{"compound": "Pd8Sn", "space_group": "I4/mmm", "method": "DFT (r2SCAN)", "ΔEf [eV/atom]": -0.2}